crystal, symmetry, case, theory, remark, electron effective mass m* [mₑ]
half-Heusler ScAuSn, F-43m, -, SCAN, -, 0.55
ordered PbS0.5Se0.5, Cm, -, DFT-PBE, doubtful, 0.19
Sn3S2TeSe3, -, sheet, DFT-PBEsol, doubtful, 0.30
δ-GaSe, P63mc, "sheet, 1 layer", GLLB-SC, -, 0.18
Sn2GeSe6, C2/m, "two-dimensional structure, 2 layers", PBE+D3(BJ), doubtful: the gap is so narrow that the bands may be inverted, 0.30
ScInAl2O6, Imm2, -, DFT-PBE, -, 0.45
Zr2TiSnN4Cl4, Fmm2, -, PBE+D3(BJ), -, 0.67
GeSi2O6, C222, -, WC, -, 1.64
In2Al2GaAs5, C2, -, DFT-PBEsol, -, 0.05
AlIn5P2As3Sb, P1, -, DFT (r2SCAN), -, 0.06
Ba4Zr2SnPbO12, I4/mmm, -, DFT-PBEsol, -, 0.28
Na2ReI6, R-3, -, rev-vdW-DF2, doubtful, 0.86
Li4SiCPN3, Amm2, -, DFT-PBEsol, -, 0.60
Pb10ZnCdTe12, C2/m, -, DFT (r2SCAN), -, 0.23
Cs2CdHgCl6, Fm-3m, -, PW91, -, 0.19
Cu2WP2Cl2, Fmm2, "two-dimensional structure, 1 layer", PBE+D3(BJ), -, 2.55
Cs9K3In2As6, Pm, -, DFT-PBE, -, 0.17
Tl2SrPbI6, C2/m, -, DFT-PBEsol, -, 0.33
PbMg2I3Br3, Pm, -, TPSS, -, 0.87
Ga4Al2As3P3, P1, -, MS2, doubtful, 0.21
BiSb5Te9, Cm, "two-dimensional structure, 1 layer", rev-vdW-DF2, -, 0.09
1T-SnSe2, P-3m1, "sheet, 2 layers", r2SCAN+D3(BJ), -, 0.31
KScHfSnO6, Pm, -, PW91, -, 0.46
ZrSiN2O, Cm, -, DFT (LDA), -, 1.05